At the the study of a molecule's splitting in DFT (r²SCAN, on a path from the gas that only a learned potential relaxed) level, the (211) surface of Os3Ge4As3 [Im-3m] (remark: on (211)) shows a barrier to splitting gaseous H2 in r2SCAN of 0 eV.
At the r2SCAN level, a (001)-oriented Zn2Ru3Si2 surface [I4/mmm, #139] (remark: on (001), next to Ru and Zn) shows a barrier to splitting gaseous H2 in r2SCAN of 1.33 eV, a transition-state energy for splitting H2 in r2SCAN of 1.33 eV and an energy of H2's fragments side by side in r2SCAN of 0.44 eV.